Calculations on Ta2Si (ditantalum silicide) (I4/mcm) (+1.2% equibiaxial strain in (110)) with DFT (PBEsol) (remark: without LO-TO splitting) yield a maximum zone-center phonon frequency (no LO-TO splitting) of 421 cm-1.